- N-vacancy defect near the interface between Al2SiO5 and GaN(0001), 6.2 Å into the GaN from interface 2, the N face, (000-1), of GaN against Al2SiO5, total charge +2, reaction: H in the N vacancy → the vacancy + H on a nearby anion: r²SCAN + transition-state theory with a kT/h prefactor (remark: one path at one site in one model; the products have a lower arrangement; not checked against measurements) log10(k_rev/s⁻¹) with zero-point energy correction at 125 °C 4.7, log10(k_rev/s⁻¹) with zero-point energy correction at 400 °C 8.3